- orthorhombic MnFe$_5$Al$_6$(010) surface (space group #65), t$_{film}$ = 6.1 Å: HSEsol theoretical band gap E$_g$ 0.0 eV
- TlHBr$_2$, (100)-cut slab, slab thickness of about 7 Å, surface indexed in the ordered cell: HSE06 theoretical band gap E$_g$ 3.6 eV
- Sc3Pt4In (space group R-3m), (10-10) surface, 6.6 Å film: HSE06 theoretical band gap E$_g$ 0.0 eV
- In3Ga3SeTe5 (space group Cm), sheet, 2 layers: HSE06+D3 theoretical band gap E$_g$ 1.8 eV
- tetragonal Hf$_5$RuRh$_4$(110) surface (space group #123), t$_{film}$ = 9.3 Å: HSE06 theoretical band gap E$_g$ 0.0 eV
- tetragonal HfTiMoCu (space group #99): HSE06 theoretical band gap E$_g$ 0.0 eV
- BaMg3 (space group P63/mmc), (0001) surface, 8.0 Å film: PBEsol theoretical band gap E$_g$ 0.0 eV
- trigonal germanium(IV) selenide (space group #152): DD-RSH-CAM theoretical band gap E$_g$ 2.1 eV; vs measured: GeSe2 (amorphous, glass): optical gap = 2.24 eV (approximate)
- cubic cesium tetrahydridoborate(001) surface (space group #216), t$_{film}$ = 14.4 Å: HISS theoretical band gap E$_g$ 7.3 eV
- HfZn2Ga2 (space group Cmcm), (001) surface, 7.7 Å film: HSE06 theoretical band gap E$_g$ 0.0 eV
- hexagonal MgFe$_2$(10$\bar{1}$0) surface (space group #194), t$_{film}$ = 4.1 Å: HSE12 theoretical band gap E$_g$ 0.0 eV
- tetragonal Ba$_3$ZnN$_2$O(110) surface (space group #123), t$_{film}$ = 5.7 Å: HSE06 theoretical band gap E$_g$ 1.3 eV
- Al2Se3, (110) film, about 7 Å thick, with S for the outermost Se: HSEsol theoretical band gap E$_g$ 3.4 eV
- monoclinic YMoN$_3$ (space group #11): r2SCAN+rVV10 theoretical band gap E$_g$ 1.5 eV
- monoclinic CaLaCuTe$_3$(001) surface (space group #11), t$_{film}$ = 9.6 Å: vdW-DF theoretical band gap E$_g$ 0.9 eV
- monoclinic Tc$_2$P$_3$(100) surface (space group #12), t$_{film}$ = 15.3 Å: vdW-DF2 theoretical band gap E$_g$ 0.0 eV